DFT results

Q: What does r²SCAN+rVV10 give for the etch step (*NH)2(*O)Si(OH) + HF(g) + NH3(g) → (*NH)(*O)SiF(OH) + *NH2 + NH3(g) (HF breaking the Si-N back bond, with NH3 as the proton's relay) on a-Si2N2O with coverages of 1.7 nm⁻² for NH2, 3.4 nm⁻² for OH and 3.4 nm⁻² for NH (at the Si that starts bonded to O at 1.62, O at 1.66, N at 1.70 and N at 1.73 Å, whose 1.73 Å bond breaks, 1.18 nm² cell) (remark: one patch of a glass that a learned potential made; one site of one small amorphous model; the surface is metastable, as it has a lower form)?
A: The Hirshfeld charge of the reacting F atom (at the transition state) is -0.26 e.